SnZrMg2O6 (Fm-3m, cubic)
functional: DFT-PBE
remark: doubtful
hole conductivity effective mass (directional harmonic mean): 1.609 m_0

Hf4Al2CN (P-3m1), -2.4% biaxial strain in the (0001) plane
functional: DFT-PBE
volume: 15.8 Å³/atom

GaScBa2O4F2 (I4/mmm, tetragonal), under biaxial strain of +1% in the (110) plane, other dimensions fixed
functional: DFT (LDA)
remark: doubtful
hole conductivity effective mass (directional harmonic mean): 1.104 m_0

InAl2BP4 (P3m1), +0.75% uniaxial strain along [0001]
functional: PET-OMAD-S (machine-learned potential)
remark: without LO-TO splitting
highest phonon wavenumber at q = 0 (without LO–TO splitting): 668 cm^-1

SiGe7 (Cm, monoclinic), at p = 4 GPa
functional: DFT-r2SCAN
a-axis length: 14.59 angstrom
length of lattice vector b: 3.909 angstrom
unit-cell parameter c: 6.768 angstrom
density ρ: 5.211 g/cm3
⟨d_NN⟩: 2.390 angstrom
distance from germanium to the closest atom in its first coordination shell: 2.370 angstrom

Zn4Te2SSe (Amm2, orthorhombic), at p = 6 GPa
functional: DFT-PBEsol
volume: 22.3 Å³/atom

In2Ga2SeTe5, two-dimensional (2D) nanosheet
functional: DFT-PBE
remark: doubtful
CBM depth below vacuum: 3.99 eV

TiSi4C4Sn (P3m1)
functional: DFT-PBE
DOS within ~0.2 eV of E_F: 0.343 states/eV per atom